| Crystal | System | Method | Remark | Result |
|---|---|---|---|---|
| AlP (F-43m) with Zn on 3.12% of the Al sites (7.6×10²⁰ cm⁻³) | periodic array of neutral dopants, at the undoped r2SCAN lattice, no spin-orbit coupling | TASK on r2SCAN geometries | not checked against measurements | Fermi level position below the VBM in a rigid-band model of the undoped host with the same number of holes 0.132 eV; Fermi-level density of states N(E<sub>F</sub>) for the same number of holes in rigid host bands 8.3e+21 per eV per cm³ |
| beryllium-doped SiGe (F-43m) with a dopant concentration of 7.3×10²⁰ atoms/cm³ (3.12% of the silicon replaced) | neutral dopants arranged periodically in an ordered alloy, fixed undoped r2SCAN cell, without spin-orbit interaction | TASK on r2SCAN geometries | not checked against measurements | Fermi energy measured down from the top of the valence band in the dopant-free host with as many holes and a uniform neutralizing background 0.498 eV |